Compound; System; Theory; Result
isolated Br⁰–Te⁰ atom pair; most stable electronic state found, plus sign indicates excess positive charge on the Te side; scalar-relativistic r²SCAN; "dipole moment (0.3 Å apart) -3.58 D; dipole moment (0.35 Å apart) -2.41 D; dipole moment (0.4 Å apart) -1.74 D; dipole moment (0.45 Å apart) -3.04 D; dipole moment (0.5 Å apart) -1.24 D; dipole moment (0.6 Å apart) -0.90 D"
gaseous GaH; -; PBE0-D3(BJ); "dipole moment 0.47 D; HOMO energy -5.97 eV; theoretical HOMO-LUMO gap 4.27 eV; zero-point energy 9.4 kJ/mol; standard entropy at 298 K 200 J/(mol K); harmonic wavenumber of the strongest infrared band 1572 cm-1"
gaseous RuH(PhEt)(OH); PhEt: ethylbenzene; ωB97X-D3(BJ); dipole moment 3.47 D
gaseous RhHCl2(PF3); -; ωB97X-D3(BJ); dipole moment 1.84 D
gaseous Hf(iPr)(OMe)3; name: isopropyltrimethoxohafnium; ωB97M-V without VV10//ωB97X-D3(BJ); dipole moment 1.80 D
gaseous InMe(NHtBu); name: (tert-butylamido)(methyl)indium; ωB97M-V without VV10//ωB97X-D3(BJ); dipole moment 0.26 D
gaseous YCp2Et; -; PBE0-D3(BJ); "dipole moment 0.69 D; HOMO energy -5.67 eV; theoretical HOMO-LUMO gap 4.61 eV; zero-point energy 604.3 kJ/mol; standard entropy at 298 K 496 J/(mol K); harmonic wavenumber of the strongest infrared band 791 cm-1"
gaseous Ge(nBu)Cl3; -; PBE0-D3(BJ); "dipole moment 3.34 D; HOMO energy -8.78 eV; theoretical HOMO-LUMO gap 7.47 eV; zero-point energy 333.6 kJ/mol; standard entropy at 298 K 457 J/(mol K); harmonic wavenumber of the strongest infrared band 431 cm-1"
gaseous Al(iPrCp)3; -; PBE0-D3(BJ); "dipole moment 0.60 D; HOMO energy -5.99 eV; theoretical HOMO-LUMO gap 5.43 eV; zero-point energy 1323.3 kJ/mol; standard entropy at 298 K 733 J/(mol K); harmonic wavenumber of the strongest infrared band 824 cm-1"
gaseous MoO(Me-amd); name: (N,N'-dimethylacetamidinato)oxomolybdenum; ωB97M-V without VV10//ωB97X-D3(BJ); dipole moment 6.31 D
an isolated pair of neutral Ag and La atoms; lowest electronic state found, positive if the La end is positive; scalar-relativistic r²SCAN; "dipole moment (1.4 Å apart) 6.96 D; dipole moment (1.5 Å apart) 7.14 D; dipole moment (1.6 Å apart) 7.09 D; dipole moment (1.8 Å apart) 6.64 D; dipole moment (2 Å apart) 5.97 D; dipole moment (2.2 Å apart) 3.83 D"
an isolated pair of neutral Be and Cr atoms; lowest electronic state found, positive if the Cr end is positive; scalar-relativistic r²SCAN; "dipole moment (1.3 Å apart) 2.71 D; dipole moment (1.4 Å apart) 2.85 D; dipole moment (1.5 Å apart) 2.84 D; dipole moment (1.6 Å apart) 2.77 D; dipole moment (1.8 Å apart) 1.47 D; dipole moment (2 Å apart) 1.60 D"
gaseous [InPh3]2; -; PBE0-D3(BJ); "dipole moment 0.98 D; HOMO energy -6.93 eV; theoretical HOMO-LUMO gap 5.49 eV; zero-point energy 1426.4 kJ/mol; standard entropy at 298 K 909 J/(mol K); harmonic wavenumber of the strongest infrared band 723 cm-1"
gaseous NbF4(NHMe); name: tetrafluoro(methylamido)niobium; ωB97M-V without VV10//ωB97X-D3(BJ); dipole moment 3.10 D
gaseous Sc(SiH2Cl)Cl2; -; ωB97X-D3(BJ); dipole moment 2.47 D
gaseous MoH(OSi(NH2)3)(MeCp)(CO)(NO); -; ωB97X-D3(BJ); dipole moment 2.98 D